DFT results

Formula  Symmetry  Case  Functional  Result
barium hexafluorosilicate  R$\bar{3}$m  -  r2SCAN  electron DOS effective mass 0.69 m_0; effective density of states for electrons at T = 300 K 1.4e+19 cm^-3; energy distance from the lowest conduction band to the next 0.92 eV; valence-band hole effective mass 4.4 m_0; density of states effective mass of holes 8.4 m_0; effective density of states at the valence band edge at 300 K 6.1e+20 cm^-3
Cu$_{2}$AmO$_{10}$P$_{2}$  C2/m  -  r2SCAN  modulus of the Cu atomic spin moment with SO coupling 0.69 μB; modulus of the Am atomic spin moment with SO coupling 2.46 μB
BiY$_{4}$As$_{2}$Te  P2/m  -  r2SCAN+rVV10  density of states at the Fermi level with spin-orbit coupling 0.26 per eV per atom
CrMoB  Pmma  -  r2SCAN  shortest B–B distance 1.93 Å; first-neighbor distance r(Cr–B) 2.14 Å; first-neighbor distance r(Mo–B) 2.34 Å
Ta$_{2}$Se  P4/nmm  -  r2SCAN+rVV10  bare Drude plasma energy 2.88 eV; smallest eigenvalue of the unscreened plasma frequency tensor 2.18 eV; lowest-energy plasmon 22.16 eV; plasmonic figure of merit −ε′/ε″ at 633 nm 0.14; opaque-surface solar absorptance α$_{sol}$ 45 %; fraction of daylight transmitted by a 10-nm-thick film 32 %
Al$_{2}$ZnAu$_{6}$  Fmmm  -  r2SCAN  reflectance at 450 nm 66 %; reflectance at 550 nm 73 %; reflectance at 633 nm 80 %; reflectance at 650 nm 80 %
AgSnTeO6  C2/c  119Sn Mössbauer spectrum  r2SCAN  isomer shift (IS) at the Sn site relative to CaSnO$_{3}$ or SnO$_{2}$ 0.18 mm/s; quadrupole splitting ΔE$_{Q}$ of Sn -0.94 mm/s; EFG tensor eigenvalue V$_{zz}$ for Sn 10.2 ×10²¹ V/m²; quadrupole asymmetry parameter for tin 0.85
Cr2Se2ICl  Pmm2  -  r2SCAN+rVV10  computed electronic band gap 0.41 eV
Sr2AgIn4Al3  P-4m2  -  r2SCAN  ω$_{p}$ 4.17 eV; rms electron group velocity at E$_{F}$ 7.53 ×10⁵ m/s; ρ$_{0λ}$ product 22.6 ×10⁻¹⁶ Ω m²; smallest principal plasma frequency 2.21 eV; largest principal plasma frequency 4.86 eV; product of bulk resistivity and mean free path (ρ$_{0λ}$) along the optimal axis 17.1 ×10⁻¹⁶ Ω m²
Tl$_{3}$Na$_{2}$Br$_{5}$  C2/m  -  r2SCAN+rVV10  E$_{form}$ -1.26 eV/atom
HfGa$_{5}$La$_{3}$O$_{14}$  P321  -  r2SCAN + SOC  r2SCAN band gap with spin-orbit coupling 4.51 eV
Al$_{2}$Th  Fd$\bar{3}$m  -  r2SCAN  bare Drude plasma energy 4.75 eV; lowest-energy plasmon 14.40 eV; plasmonic figure of merit −ε′/ε″ at 633 nm 0.34; opaque-surface solar absorptance α$_{sol}$ 31 %; fraction of daylight transmitted by a 10-nm-thick film 14 %; average imaginary part of the interband relative permittivity (800–2500 nm) 49
In$_{2}$Sc$_{6}$B  Fm$\bar{3}$m  -  r2SCAN  σ$_{abs}$/V for a small spherical nanoparticle in water at λ = 400–700 nm 17 μm²/μm³; σ$_{abs}$/V for a small spherical nanoparticle in water at λ = 700–1350 nm 4.6 μm²/μm³
Ti2MoC3  Pnma  -  r2SCAN  elastic constant C$_{44}$ 197 GPa; elastic constant C$_{55}$ 237 GPa; elastic constant C$_{66}$ 195 GPa
RhMo$_{5}$V$_{6}$  Immm  -  r2SCAN  σ$_{abs}$/V for a small spherical nanoparticle in water at λ = 400–700 nm 9.7 μm²/μm³; σ$_{abs}$/V for a small spherical nanoparticle in water at λ = 700–1350 nm 3.3 μm²/μm³
C2H14CuF8N2O4V2  P-1  -  r2SCAN+U+rVV10  EFG tensor eigenvalue V$_{zz}$ for N 2.43 ×10²¹ V/m²; quadrupole asymmetry parameter for nitrogen 0.18; N NQCC (absolute value) 1.20 MHz; maximum nitrogen nuclear quadrupole resonance (NQR) frequency 0.955 MHz; EFG tensor eigenvalue V$_{zz}$ for Cu -19.6 ×10²¹ V/m²; quadrupole asymmetry parameter for copper 0.26
HfAgGe$_{2}$O$_{7}$  C2  -  r2SCAN  Bader volume averaged over Ag sites 16.5 Å3; Bader volume averaged over Hf sites 10.1 Å3; Bader volume averaged over Ge sites 7.6 Å3; Bader volume averaged over O sites 14.8 Å3
CdHgSeS  R3m  -  r2SCAN+rVV10  electron occupation of the 3p subshell per sulfur atom 5.2; VBM-referenced center of mass of the occupied S 3p partial DOS -2.73 eV
manganese aluminum  I4$_{1}$/amd  -  r2SCAN  density of states at the Fermi level 0.36 per eV per atom
Rb2BaO2  P-3m1  -  r2SCAN+rVV10  effective hole mass parallel to the ab plane 3.5 m_0
Np$_{2}$FeN$_{3}$  Immm  -  r2SCAN  net spin moment 0.73 Bohr magnetons per atom
Cu$_{2}$Gd$_{2}$O$_{2}$SeS  P4mm  -  r2SCAN  elastic shear modulus 41.8 GPa; modulus of elasticity in tension 109 GPa; negative ratio of transverse to axial strain 0.30; crystal density 7.54 g cm⁻³; bulk modulus (K) 90.9 GPa; universal anisotropy index A^U 0.61
Sr$_{4}$Te$_{3}$  R$\bar{3}$m  -  r2SCAN+rVV10  volume per atom 40.7 Å³/atom
Au$_{4}$SrBa$_{3}$  Im$\bar{3}$m  -  r2SCAN  density of states at the Fermi level with spin-orbit coupling 0.73 per eV per atom